Calculated properties

We ran r2SCAN + one-dimensional multiphonon theory with HSE06 coupling on the Al–Be complex (Al_Ga–Be_Ga) in GaN (spin magnetic moments of 1 and 0 μB in charge states 0 and -1, respectively) (remark: one charge would lose its carrier to a band; from an extrapolated curve; other routes probably dominate; such values missed their lab check badly, and real capture can be far faster) and found that its direct nonradiative multiphonon hole capture cross section at T = 300 K, initial charge state -1 is 1e-19 cm². When C incorporated on the Zn sublattice (C_Zn) in cubic Zn4SeS3 (P-43m, cubic) (atomically ordered alloy, each species in equilibrium with its pure elemental phase) is calculated with rev-vdW-DF2 with HSE06 band edges (remark: not checked against measurements), the formation energy (EF = Eg/2) is 6.04 eV and the q minimizing the formation energy E_f(q) at EF = Eg/2 above the VBM is 0.00 e. We ran RPBE//rev-vdW-DF2 on CH3NH2* dissociation into CH3* + NH2* on ScSi(010) with a mixed Sc/Si termination (c < a < b) (remark: not checked against measurements) and found that its energy change of the surface reaction, each species adsorbed on its own is -1.04 eV. When the band of the antisymmetric Mo-O stretch of O bonded to Cu and Mo (one mode per cell) at the reacting site after the step MoO2Cl2 → MoO2Cl* + Cl* on bare Cu(111) (0.9 nm² cell) is calculated with rev-vdW-DF2 (remark: not checked against measurements; the product may have lower forms), the per-cell infrared absorption intensity for light polarized normal to the surface is 0.1 km/mol. We ran HSE06 on hydrogen interstitial defect in a-In-La-O, In/La = 5/1 (mean over 3 sites with 2×In + 1×La around each) (remark: a learned potential made the glass; not checked against measurements) and found that its lowest single-jump barrier, M–H → M′–H, charge -1 is 0.49 eV. When the reaction HCOOH* → HCO* + OH* on Ir(211) precovered with 1.6 hfac per nm² (1.82 nm² cell, hfac: hexafluoroacetylacetonate) is calculated with harmonic transition-state theory on optB88-vdW//rev-vdW-DF2 (remark: the same calculation in rev-vdW-DF2 missed its lab check on clean surfaces' barriers; the barrier may be too high, as the path starts above the reactants' lowest state; any barrier to entering the layer is left out), the log10 of the reactive uptake coefficient at 300 °C, excluding site blocking by the layer is -0.8. When Ga incorporated on the Si sublattice (Ga_Si) in β-Si3N4 (P6_3/m, hexagonal) (zero net charge, N↑ − N↓ = 1) is calculated with HSE06 (remark: its small supercell probably lowers the symmetry), the interatomic separation r(Ga-N) for the 3 N atoms closest to Ga is 1.85 Å, the stretching force constant between gallium and each of its 3 nearest nitrogen atoms is 14.0 eV/Å², the d(Ga–N) for the 4th nearest N atom is 1.95 Å and the spring constant along the line from gallium to the 4th closest nitrogen atom is 8.5 eV/Å². We ran r2SCAN on HSE06 geometries on O on P's site next to Zn on Ga's site in zinc-blende GaP (F-43m) (charge -1, spin 1/2, about Cs symmetry, nucleus: P with 4 Ga at 2.35 to 2.38 Å, 2.38 Å from the atom with the most spin, mean of 2 alike) (remark: this charge is never the stable one; the isotropic part lacks core polarization) and found that its ³¹P Fermi contact hyperfine constant is 118 MHz and its b(³¹P) (A∥ = a + 2b) is 14.1 MHz.